First-principles data

crystal & symmetry & functional & result \\
\hline
Ca2CoRu3Ge4 & P-4m2 & r2SCAN & calcium 3d density of states at the Fermi energy per eV per calcium atom 0.33; cobalt 3d density of states at the Fermi energy per eV per cobalt atom 0.75; ruthenium 4d density of states at the Fermi energy per eV per ruthenium atom 0.95; germanium 4s density of states at the Fermi energy per eV per germanium atom 0.058; germanium 4p density of states at the Fermi energy per eV per germanium atom 0.21 \\
intermetallic VFe4Ir15 & P4/mmm & r2SCAN & vanadium 3d density of states at the Fermi energy per eV per vanadium atom 0.80; iron 3d density of states at the Fermi energy per eV per iron atom 0.57; iridium 5d density of states at the Fermi energy per eV per iridium atom 0.82 \\